PtNiCuAl₃ intermetallic (No. 156) was studied in DFT-PBEsol, where its lowest optical phonon at the zone centre (negative if imaginary) equals 91.78 cm⁻¹, its resistivity from phonons at 300 K (in the basal plane) equals 8.805 μΩ cm, its resistivity from phonons at 300 K (along c) equals 13.25 μΩ cm, its electron-phonon coupling constant λ equals 0.319 and its electrons' mean free path at 300 K equals 15.60 nm.

Within DFT-r2SCAN, Y₂AlSi₂ (yttrium aluminum silicide) (No. 71) ((001) biaxial strain, ε∥ = +1%, ε⊥ = 0) is found to have a lowest optical phonon at the zone centre (negative if imaginary) of 138.8 cm⁻¹.

Within MACE-MPA-0 (machine-learned potential), Ba₃SiS₄O (No. 160) is found to have a lowest optical phonon at the zone centre (negative if imaginary) of 29.44 cm⁻¹.

Within DFT-r2SCAN, YAu2Si2 (I4/mmm) (+4.5% shear strain between [110] and [001]) is found to have a lowest optical phonon at the zone centre (negative if imaginary) of 45.31 cm⁻¹.

Within DFT-r2SCAN, SrMoF₆ (strontium molybdenum fluoride) (No. 149) (+0.8% (112̄0) biaxial strain) is found to have a lowest optical phonon at the zone centre (negative if imaginary) of -181.3 cm⁻¹.

Within DFT-HSE06, Zn₆SeSTe₄ (No. 23) is found to have a lowest optical phonon at the zone centre (negative if imaginary) of 50.67 cm⁻¹.

LiHgSeI (R3m) was studied in DFT-PBEsol, where its lowest optical phonon at the zone centre (negative if imaginary) equals 25.11 cm⁻¹.

Within DFT-r2SCAN, YSc₂InN₄ (yttrium scandium indium nitride) (No. 123) (-1% (001) biaxial strain) (remark: doubtful) is found to have a lowest optical phonon at the zone centre (negative if imaginary) of -67.82 cm⁻¹.

RbIn4I5 (I4/m) (+1.5% biaxial strain in the (001) plane) was studied in DFT-HSE06, where its lowest optical phonon at the zone centre (negative if imaginary) equals 19.27 cm⁻¹.

Within DFT-HSE06, SnSi3 (Imm2) (-1.6% uniaxial strain along [001]) is found to have a lowest optical phonon at the zone centre (negative if imaginary) of 51.56 cm⁻¹.

CsCl-type potassium hydride (-1.2% (001) biaxial strain) was studied in optPBE-vdW, where its lowest optical phonon at the zone centre (negative if imaginary) equals 428.9 cm⁻¹.

SrZrAs₂O₈ (No. 12) (8 GPa) was studied in DFT-r2SCAN, where its lowest optical phonon at the zone centre (negative if imaginary) equals -66.17 cm⁻¹, its mean electronic relative permittivity equals 3.350 and its long-wavelength refractive index (mean over directions) equals 1.830.